Computed values

formula  case  theory  remark  result
protonolysis reaction WOF2I2(g) + HI(g) → WOFI3(g) + HF(g)  -  transition-state theory with Eckart tunneling on PBE0-D3(BJ)//ωB97X-D3(BJ)  the same calculation in ωB97M-V missed its lab check on rates  log10 rate constant (cm3 molecule-1 s-1, 100 °C, high-P limit) -22.1; log10 rate constant (cm3 molecule-1 s-1, 200 °C, high-P limit) -20.3; log10 rate constant (cm3 molecule-1 s-1, 300 °C, high-P limit) -19.1; log10 rate constant (cm3 molecule-1 s-1, 400 °C, high-P limit) -18.2
vapor-phase conversion of SiHCl(CH3)2 and SiH4 into SiH2ClCH3 and SiH3CH3 by exchange of ligands  -  transition-state theory with Eckart tunneling on CCSD(T)//ωB97X-D3(BJ)  not checked against measurements  log10 rate constant (cm3 molecule-1 s-1, 100 °C, high-P limit) -54.1; log10 rate constant (cm3 molecule-1 s-1, 200 °C, high-P limit) -45.6; log10 rate constant (cm3 molecule-1 s-1, 300 °C, high-P limit) -40.1; log10 rate constant (cm3 molecule-1 s-1, 400 °C, high-P limit) -36.2
gas-phase protolysis Cu(iPr-amd) + HN(CH3)2 → Cu(N(CH3)2) + HiPr-amd  HiPr-amd: N,N'-diisopropylacetamidine, iPr-amd: N,N'-diisopropylacetamidinate  transition-state theory with Eckart tunneling on PBE0-D3(BJ)//ωB97X-D3(BJ)  the same calculation in ωB97M-V missed its lab check on rates; in ωB97M-V at 300 °C it's limited by the products' separation, so only an upper bound; overstated, as the saddle lies below the reactants; the pair may be trapped as a complex  log10 rate constant (cm3 molecule-1 s-1, 100 °C, high-P limit) -19.2; log10 rate constant (cm3 molecule-1 s-1, 200 °C, high-P limit) -16.9; log10 rate constant (cm3 molecule-1 s-1, 300 °C, high-P limit) -15.4; log10 rate constant (cm3 molecule-1 s-1, 400 °C, high-P limit) -14.3
the gas-phase protolysis WCl5 + CH3C(O)OH → W(CH3C(O)O)Cl4 + HCl  -  transition-state theory with Eckart tunneling on PBE0-D3(BJ)//ωB97X-D3(BJ)  the same calculation in ωB97M-V missed its lab check on rates; part of the path wasn't followed, so the barrier may be higher; overstated, as the saddle lies below the reactants; strong spin-orbit coupling is left out  log10 rate constant (cm3 molecule-1 s-1, 100 °C, high-P limit) -14.6; log10 rate constant (cm3 molecule-1 s-1, 200 °C, high-P limit) -14.5; log10 rate constant (cm3 molecule-1 s-1, 300 °C, high-P limit) -14.3; log10 rate constant (cm3 molecule-1 s-1, 400 °C, high-P limit) -14.2
oxidative addition reaction Ir(Me-amd)(CO)2(g) + H2O(g) → IrH(Me-amd)(OH)(CO)2(g)  Me-amd: N,N'-dimethylacetamidinate  transition-state theory with Eckart tunneling on r2SCAN-D4//ωB97X-D3(BJ)  the same calculation in ωB97M-V missed its lab check on rates; may be far slower at low pressure  log10 rate constant (cm3 molecule-1 s-1, 100 °C, high-P limit) -31.5; log10 rate constant (cm3 molecule-1 s-1, 200 °C, high-P limit) -27.8; log10 rate constant (cm3 molecule-1 s-1, 300 °C, high-P limit) -25.3; log10 rate constant (cm3 molecule-1 s-1, 400 °C, high-P limit) -23.5
protonolysis reaction SiBr2(OCH3)2(g) + CH3OH(g) → SiBr(OCH3)3(g) + HBr(g)  -  transition-state theory with Eckart tunneling on r2SCAN-D4//ωB97X-D3(BJ)  the same calculation in ωB97M-V missed its lab check on rates  log10 rate constant (cm3 molecule-1 s-1, 100 °C, high-P limit) -21.0; log10 rate constant (cm3 molecule-1 s-1, 200 °C, high-P limit) -19.8; log10 rate constant (cm3 molecule-1 s-1, 300 °C, high-P limit) -18.9; log10 rate constant (cm3 molecule-1 s-1, 400 °C, high-P limit) -18.3
abstraction reaction OH + Ir(Me-amd)(CO)2 → H2O + Ir(CH3NC(CH2)NCH3)(CO)2 (gas phase)  Me-amd: N,N'-dimethylacetamidinate  transition-state theory with Eckart tunneling on PBE0-D3(BJ)//ωB97X-D3(BJ)  not checked against measurements; overstated, as the saddle lies below the reactants  log10 rate constant (cm3 molecule-1 s-1, 100 °C, high-P limit) -12.4; log10 rate constant (cm3 molecule-1 s-1, 200 °C, high-P limit) -12.8; log10 rate constant (cm3 molecule-1 s-1, 300 °C, high-P limit) -13.1; log10 rate constant (cm3 molecule-1 s-1, 400 °C, high-P limit) -13.2
insertion reaction SiHCl3 + SiHCl → SiH2ClSiCl3 in the gas phase  -  transition-state theory with Eckart tunneling on PW6B95-D3(BJ)//ωB97X-D3(BJ)  the same calculation in ωB97M-V missed its lab check on rates; may be far slower at low pressure  log10 rate constant (cm3 molecule-1 s-1, 100 °C, high-P limit) -14.6; log10 rate constant (cm3 molecule-1 s-1, 200 °C, high-P limit) -14.6; log10 rate constant (cm3 molecule-1 s-1, 300 °C, high-P limit) -14.5; log10 rate constant (cm3 molecule-1 s-1, 400 °C, high-P limit) -14.5
protonolysis reaction TaI5(g) + CH3SH(g) → Ta(CH3S)I4(g) + HI(g)  -  transition-state theory with Eckart tunneling on PW6B95-D3(BJ)//ωB97X-D3(BJ)  the same calculation in ωB97M-V missed its lab check on rates  log10 rate constant (cm3 molecule-1 s-1, 100 °C, high-P limit) -16.3; log10 rate constant (cm3 molecule-1 s-1, 200 °C, high-P limit) -15.9; log10 rate constant (cm3 molecule-1 s-1, 300 °C, high-P limit) -15.7; log10 rate constant (cm3 molecule-1 s-1, 400 °C, high-P limit) -15.4
the gas-phase oxidative addition Rh(hfac)(CO) + CH3CH2I → Rh(C2H5)(hfac)I(CO)  hfac: hexafluoroacetylacetonate  transition-state theory with Eckart tunneling on PBE0-D3(BJ)//ωB97X-D3(BJ)  the same calculation in ωB97M-V missed its lab check on rates; overstated, as the saddle lies below the reactants; may be far slower at low pressure; backside and radical paths weren't searched  log10 rate constant (cm3 molecule-1 s-1, 100 °C, high-P limit) -9.7; log10 rate constant (cm3 molecule-1 s-1, 200 °C, high-P limit) -10.5; log10 rate constant (cm3 molecule-1 s-1, 300 °C, high-P limit) -11.3; log10 rate constant (cm3 molecule-1 s-1, 400 °C, high-P limit) -11.9
protonolysis reaction W(OH)3F3(g) + H2O(g) → W(OH)4F2(g) + HF(g)  -  transition-state theory with Eckart tunneling on ωB97M-V//ωB97X-D3(BJ)  this method missed its lab check on rates  log10 rate constant (cm3 molecule-1 s-1, 100 °C, high-P limit) -22.6; log10 rate constant (cm3 molecule-1 s-1, 200 °C, high-P limit) -20.8; log10 rate constant (cm3 molecule-1 s-1, 300 °C, high-P limit) -19.6; log10 rate constant (cm3 molecule-1 s-1, 400 °C, high-P limit) -18.7
gas-phase protolysis MnCp2 + HI → MnCpI + CpH  -  transition-state theory with Eckart tunneling on PBE0-D3(BJ)//ωB97X-D3(BJ)  the same calculation in ωB97M-V missed its lab check on rates; a ground state's spin is unsure  log10 rate constant (cm3 molecule-1 s-1, 100 °C, high-P limit) -14.0; log10 rate constant (cm3 molecule-1 s-1, 200 °C, high-P limit) -13.8; log10 rate constant (cm3 molecule-1 s-1, 300 °C, high-P limit) -13.6; log10 rate constant (cm3 molecule-1 s-1, 400 °C, high-P limit) -13.5
gas-phase oxidative addition Rh(EtCp)(CO) + CH3OH → RhH(CH3O)(EtCp)(CO)  -  transition-state theory with Eckart tunneling on r2SCAN-D4//ωB97X-D3(BJ)  the same calculation in ωB97M-V missed its lab check on rates; may be far slower at low pressure  log10 rate constant (cm3 molecule-1 s-1, 100 °C, high-P limit) -11.9; log10 rate constant (cm3 molecule-1 s-1, 200 °C, high-P limit) -12.6; log10 rate constant (cm3 molecule-1 s-1, 300 °C, high-P limit) -13.0; log10 rate constant (cm3 molecule-1 s-1, 400 °C, high-P limit) -13.3
protonolysis reaction BCl3(g) + CH3CH2OH(g) → BCl2OCH2CH3(g) + HCl(g)  -  transition-state theory with Eckart tunneling on CCSD(T)//ωB97X-D3(BJ)  the same calculation in ωB97M-V missed its lab check on rates  log10 rate constant (cm3 molecule-1 s-1, 100 °C, high-P limit) -17.5; log10 rate constant (cm3 molecule-1 s-1, 200 °C, high-P limit) -16.8; log10 rate constant (cm3 molecule-1 s-1, 300 °C, high-P limit) -16.4; log10 rate constant (cm3 molecule-1 s-1, 400 °C, high-P limit) -16.0
gas-phase protolysis Ru(CH3)Cp(CO)2 + HCOOH → Ru(HCOO)Cp(CO)2 + CH4  -  transition-state theory with Eckart tunneling on r2SCAN-D4//ωB97X-D3(BJ)  the same calculation in ωB97M-V missed its lab check on rates; one step's saddle wasn't found in DFT  log10 rate constant (cm3 molecule-1 s-1, 100 °C, high-P limit) -29.1; log10 rate constant (cm3 molecule-1 s-1, 200 °C, high-P limit) -26.0; log10 rate constant (cm3 molecule-1 s-1, 300 °C, high-P limit) -24.0; log10 rate constant (cm3 molecule-1 s-1, 400 °C, high-P limit) -22.5
protonolysis reaction AlH(CH3)2(g) + CH3SH(g) → AlH(CH3S)(CH3)(g) + CH4(g)  -  transition-state theory with Eckart tunneling on ωB97M-V//ωB97X-D3(BJ)  this method missed its lab check on rates  log10 rate constant (cm3 molecule-1 s-1, 100 °C, high-P limit) -17.4; log10 rate constant (cm3 molecule-1 s-1, 200 °C, high-P limit) -16.8; log10 rate constant (cm3 molecule-1 s-1, 300 °C, high-P limit) -16.4; log10 rate constant (cm3 molecule-1 s-1, 400 °C, high-P limit) -16.0
vapor-phase conversion of Co(CH2CHCH2)(CO)3 and TiCl4 into CoCl(CO)3 and Ti(CH2CHCH2)Cl3 by exchange of ligands  -  transition-state theory with Eckart tunneling on PW6B95-D3(BJ)//ωB97X-D3(BJ)  not checked against measurements; needs a change of spin, so may be far slower; another path, which needs no crossing of spins, may set the rate  base-10 logarithm of the bimolecular rate constant in cm³ molecule⁻¹ s⁻¹ for the triplet path at 100 °C in the high-pressure limit -24.4; base-10 logarithm of the bimolecular rate constant in cm³ molecule⁻¹ s⁻¹ for the triplet path at 200 °C in the high-pressure limit -22.0; base-10 logarithm of the bimolecular rate constant in cm³ molecule⁻¹ s⁻¹ for the triplet path at 300 °C in the high-pressure limit -20.5; base-10 logarithm of the bimolecular rate constant in cm³ molecule⁻¹ s⁻¹ for the triplet path at 400 °C in the high-pressure limit -19.4
the gas-phase protolysis IrF6 + PH3 → Ir(PH2)F5 + HF  -  transition-state theory with Eckart tunneling on PBE0-D3(BJ)//ωB97X-D3(BJ)  the same calculation in ωB97M-V missed its lab check on rates; needs a change of spin, so may be far slower; a path in another spin may be far faster; strong spin-orbit coupling is left out  base-10 logarithm of the bimolecular rate constant in cm³/(molecule·s) at 100 °C for the quartet pathway in the high-pressure limit -15.9; base-10 logarithm of the bimolecular rate constant in cm³/(molecule·s) at 200 °C for the quartet pathway in the high-pressure limit -14.7; base-10 logarithm of the bimolecular rate constant in cm³/(molecule·s) at 300 °C for the quartet pathway in the high-pressure limit -14.0; base-10 logarithm of the bimolecular rate constant in cm³/(molecule·s) at 400 °C for the quartet pathway in the high-pressure limit -13.4
the gas-phase protolysis SiH(CH3)3 + CH3SH → SiH(CH3)2(SCH3) + CH4  -  transition-state theory with Eckart tunneling on ωB97M-V//ωB97X-D3(BJ)  this method missed its lab check on rates  log10 rate constant (cm3 molecule-1 s-1, 100 °C, high-P limit) -44.8; log10 rate constant (cm3 molecule-1 s-1, 200 °C, high-P limit) -38.4; log10 rate constant (cm3 molecule-1 s-1, 300 °C, high-P limit) -34.2; log10 rate constant (cm3 molecule-1 s-1, 400 °C, high-P limit) -31.2
vapor-phase conversion of SiH2F2 and AlH3 into SiH3F and AlH2F by exchange of ligands  -  transition-state theory with Eckart tunneling on r2SCAN-D4//ωB97X-D3(BJ)  not checked against measurements; overstated, as the saddle lies below the reactants  log10 rate constant (cm3 molecule-1 s-1, 100 °C, high-P limit) -10.8; log10 rate constant (cm3 molecule-1 s-1, 200 °C, high-P limit) -11.3; log10 rate constant (cm3 molecule-1 s-1, 300 °C, high-P limit) -11.6; log10 rate constant (cm3 molecule-1 s-1, 400 °C, high-P limit) -11.8
vapor-phase conversion of SiF4 and SiH2Cl2 into SiHF3 and SiHCl2F by exchange of ligands  -  transition-state theory with Eckart tunneling on ωB97M-V//ωB97X-D3(BJ)  not checked against measurements  log10 rate constant (cm3 molecule-1 s-1, 100 °C, high-P limit) -37.9; log10 rate constant (cm3 molecule-1 s-1, 200 °C, high-P limit) -32.9; log10 rate constant (cm3 molecule-1 s-1, 300 °C, high-P limit) -29.6; log10 rate constant (cm3 molecule-1 s-1, 400 °C, high-P limit) -27.2
gas-phase protonolysis CpIr(cod) + CH3OH → Ir(CH3O)(cod) + CpH  cod: 1,5-cyclooctadiene  transition-state theory with Eckart tunneling on PW6B95-D3(BJ)//ωB97X-D3(BJ)  the same calculation in ωB97M-V missed its lab check on rates  log10 rate constant (cm3 molecule-1 s-1, 100 °C, high-P limit) -34.4; log10 rate constant (cm3 molecule-1 s-1, 200 °C, high-P limit) -28.9; log10 rate constant (cm3 molecule-1 s-1, 300 °C, high-P limit) -25.9; log10 rate constant (cm3 molecule-1 s-1, 400 °C, high-P limit) -24.1
abstraction reaction MoCl4 + GeH3 → MoCl3 + GeH3Cl in the gas phase  -  transition-state theory with Eckart tunneling on r2SCAN-D4//ωB97X-D3(BJ)  not checked against measurements; overstated, as the saddle lies below the reactants  log10 rate constant (cm3 molecule-1 s-1, 100 °C, high-P limit) -12.6; log10 rate constant (cm3 molecule-1 s-1, 200 °C, high-P limit) -12.9; log10 rate constant (cm3 molecule-1 s-1, 300 °C, high-P limit) -13.0; log10 rate constant (cm3 molecule-1 s-1, 400 °C, high-P limit) -13.1
vapor-phase conversion of GeH3Cl and SiH4 into GeH4 and SiH3Cl by exchange of ligands  -  transition-state theory with Eckart tunneling on r2SCAN-D4//ωB97X-D3(BJ)  not checked against measurements  log10 rate constant (cm3 molecule-1 s-1, 100 °C, high-P limit) -36.8; log10 rate constant (cm3 molecule-1 s-1, 200 °C, high-P limit) -31.5; log10 rate constant (cm3 molecule-1 s-1, 300 °C, high-P limit) -28.0; log10 rate constant (cm3 molecule-1 s-1, 400 °C, high-P limit) -25.6
the gas-phase reaction Ru(C2H5)Cp(CO)2 + C6H5OH → Ru(OC6H5)Cp(CO)2 + C2H6  second reactant: a molecular model of a phenolic hydroxyl; surface modeled: an oxidised carbon mask, or a resist  transition-state theory with Eckart tunneling on ωB97M-V//ωB97X-D3(BJ)  not checked against measurements  log10 rate constant (cm3 molecule-1 s-1, 100 °C, high-P limit) -34.7; log10 rate constant (cm3 molecule-1 s-1, 200 °C, high-P limit) -30.8; log10 rate constant (cm3 molecule-1 s-1, 300 °C, high-P limit) -28.2; log10 rate constant (cm3 molecule-1 s-1, 400 °C, high-P limit) -26.3
gas-phase ligand exchange Rh(hfac)(CO)2 + Si2H6 → RhH(CO)2 + CF3C(O)CHC(CF3)OSiH2SiH3  hfac: hexafluoroacetylacetonate  transition-state theory with Eckart tunneling on ωB97M-V//ωB97X-D3(BJ)  not checked against measurements  log10 rate constant (cm3 molecule-1 s-1, 100 °C, high-P limit) -29.6; log10 rate constant (cm3 molecule-1 s-1, 200 °C, high-P limit) -26.5; log10 rate constant (cm3 molecule-1 s-1, 300 °C, high-P limit) -24.4; log10 rate constant (cm3 molecule-1 s-1, 400 °C, high-P limit) -22.9
protonolysis reaction BH2CH3(g) + H2(g) → BH3(g) + CH4(g)  -  transition-state theory with Eckart tunneling on CCSD(T)//ωB97X-D3(BJ)  the same calculation in ωB97M-V missed its lab check on rates  log10 rate constant (cm3 molecule-1 s-1, 100 °C, high-P limit) -23.9; log10 rate constant (cm3 molecule-1 s-1, 200 °C, high-P limit) -21.6; log10 rate constant (cm3 molecule-1 s-1, 300 °C, high-P limit) -20.0; log10 rate constant (cm3 molecule-1 s-1, 400 °C, high-P limit) -18.9
the gas-phase abstraction Cu(hfac)(vtms) + H → Cu(Si(CH2)(CH3)2(CHCH2))(hfac) + H2  hfac: hexafluoroacetylacetonate, vtms: vinyltrimethylsilane, SiC5H12  transition-state theory with Eckart tunneling on PW6B95-D3(BJ)//ωB97X-D3(BJ)  not checked against measurements  log10 rate constant (cm3 molecule-1 s-1, 100 °C, high-P limit) -14.5; log10 rate constant (cm3 molecule-1 s-1, 200 °C, high-P limit) -13.8; log10 rate constant (cm3 molecule-1 s-1, 300 °C, high-P limit) -13.2; log10 rate constant (cm3 molecule-1 s-1, 400 °C, high-P limit) -12.8
gas-phase abstraction by O from Rh(N,N'-dimethylacetamidinate)(CO)2, giving Rh(CH3NC(CH3)NCH2)(CO)2 + OH  Me-amd: N,N'-dimethylacetamidinate  transition-state theory with Eckart tunneling on ωB97M-V//ωB97X-D3(BJ)  not checked against measurements; in ωB97M-V at 300 °C it's limited by collisions, so only an upper bound; overstated, as the saddle lies below the reactants; the pair may be trapped as a complex  log10 rate constant (cm3 molecule-1 s-1, 100 °C, high-P limit) -9.2; log10 rate constant (cm3 molecule-1 s-1, 200 °C, high-P limit) -9.2; log10 rate constant (cm3 molecule-1 s-1, 300 °C, high-P limit) -9.4; log10 rate constant (cm3 molecule-1 s-1, 400 °C, high-P limit) -9.7
the gas-phase protolysis TaBr3Cl2 + HCl → TaBr2Cl3 + HBr  -  transition-state theory with Eckart tunneling on r2SCAN-D4//ωB97X-D3(BJ)  the same calculation in ωB97M-V missed its lab check on rates  log10 rate constant (cm3 molecule-1 s-1, 100 °C, high-P limit) -14.0; log10 rate constant (cm3 molecule-1 s-1, 200 °C, high-P limit) -13.8; log10 rate constant (cm3 molecule-1 s-1, 300 °C, high-P limit) -13.6; log10 rate constant (cm3 molecule-1 s-1, 400 °C, high-P limit) -13.5
protonolysis reaction W(NH2)3F3(g) + NH3(g) → W(NH2)4F2(g) + HF(g)  -  transition-state theory with Eckart tunneling on ωB97M-V//ωB97X-D3(BJ)  this method missed its lab check on rates  log10 rate constant (cm3 molecule-1 s-1, 100 °C, high-P limit) -25.9; log10 rate constant (cm3 molecule-1 s-1, 200 °C, high-P limit) -23.3; log10 rate constant (cm3 molecule-1 s-1, 300 °C, high-P limit) -21.6; log10 rate constant (cm3 molecule-1 s-1, 400 °C, high-P limit) -20.4
the gas-phase ligand exchange Ti(N(CH3)2)2Cl2 + SiH3N(CH3)2 → Ti(N(CH3)2)3Cl + SiH3Cl  -  transition-state theory with Eckart tunneling on PBE0-D3(BJ)//ωB97X-D3(BJ)  not checked against measurements  log10 rate constant (cm3 molecule-1 s-1, 100 °C, high-P limit) -25.2; log10 rate constant (cm3 molecule-1 s-1, 200 °C, high-P limit) -23.5; log10 rate constant (cm3 molecule-1 s-1, 300 °C, high-P limit) -22.3; log10 rate constant (cm3 molecule-1 s-1, 400 °C, high-P limit) -21.5